DFT results

Calculations on Cd2MnZnTe4 (Cm) with HSEsol yield a total magnetic moment per atom of 0.62 Bohr magnetons per atom.
With PBE, we obtain for spinel GeFe2O4 (ferromagnetic order) a total magnetic moment per atom of 1.15 Bohr magnetons per atom.
With WC, we obtain for BaSrRu2O6 (Imm2) (+1% biaxial strain parallel to (001)) a total magnetic moment per atom of 0.33 Bohr magnetons per atom.
Calculations on ScBi2FeO6 (R3) (shear strain of +2.25% between the [11-20] and [0001] directions) with PBEsol0 (remark: not the ground state) yield a total magnetic moment per atom of 0.50 Bohr magnetons per atom.
With LDA, we obtain for Co2Pt3Ni (C2/m) (-1.5% biaxial strain parallel to (001)) a total magnetic moment per atom of 0.85 Bohr magnetons per atom.
With PBE, we obtain for CaMnPb2 (I-4m2) (+1% biaxial strain parallel to (001)) a total magnetic moment per atom of 0.00 Bohr magnetons per atom.
Calculations on HfVO4 (P-4m2) with PBEsol yield a total magnetic moment per atom of 0.17 Bohr magnetons per atom.
With PBEsol, we obtain for BiFeO3 (R3c) (spins ferromagnetic) a total magnetic moment per atom of 0.66 Bohr magnetons per atom. As measured, BiFeO3 (perovskite) has a saturation moment per atom of 0.01 μB (in a saturating field, 5 K, weak ferromagnetism of canted antiferromagnet, epitaxial film, SQUID magnetometry).
With AM05, we obtain for Ti2CoCu (P4mm) a total magnetic moment per atom of 0.10 Bohr magnetons per atom.
With r2SCAN, we obtain for CoAg2 (Fm-3m) a total magnetic moment per atom of 0.69 Bohr magnetons per atom.
With PBE, we obtain for Y2FeC4 (Ibam) a total magnetic moment per atom of 0.00 Bohr magnetons per atom.
Calculations on Cs2AgMnF6 (Fm-3m) with PBEsol yield a total magnetic moment per atom of 0.40 Bohr magnetons per atom.
With PBE+U, we obtain for MnFe2O3 (Cmmm) a total magnetic moment per atom of 0.00 Bohr magnetons per atom.
Calculations on Be2CrO4 (Pbam) with PBE+U yield a total magnetic moment per atom of 0.00 Bohr magnetons per atom.
With PBE+U, we obtain for NaCrO2 (C2/m) (+3% biaxial strain in the (001) plane) a total magnetic moment per atom of 0.00 Bohr magnetons per atom.
Calculations on BaNbMnSb2 (I-4m2) with PBEsol yield a total magnetic moment per atom of 0.43 Bohr magnetons per atom.
Calculations on TmLa (P-6m2) (+3.38% shear strain between [1-100] and [11-20]) with PBE yield a total magnetic moment per atom of 0.56 Bohr magnetons per atom.
With PBEsol, we obtain for MgCo3Ni3Sn6 (Cmm2) (+1.6% biaxial strain in the (001) plane) a total magnetic moment per atom of 0.08 Bohr magnetons per atom.
With LDA, we obtain for VSnSe4 (P-3m1) a total magnetic moment per atom of 0.18 Bohr magnetons per atom.
Calculations on RbCrSi3O8 (P-1) with PBE+U yield a total magnetic moment per atom of 0.23 Bohr magnetons per atom.
Calculations on perovskite yttrium chromite (-1% biaxial strain parallel to (100)) with PBE (remark: not the ground state) yield a total magnetic moment per atom of 0.60 Bohr magnetons per atom.
Calculations on CoNiCu (C2) (-1.5% biaxial strain parallel to (010)) with AM05 yield a total magnetic moment per atom of 0.71 Bohr magnetons per atom.
Calculations on Y3Ni13B2 (P6/mmm) (+0.5% biaxial strain parallel to (0001)) with PBE yield a total magnetic moment per atom of 0.06 Bohr magnetons per atom. In experiments on unstrained Y3Ni13B2 (phase not stated), the saturation moment per atom is 0.0139 μB (5 K, in 5 T, weak ferromagnetism).
With PBE, we obtain for BaSrFeBiSe6 (F-43m) a total magnetic moment per atom of 0.34 Bohr magnetons per atom.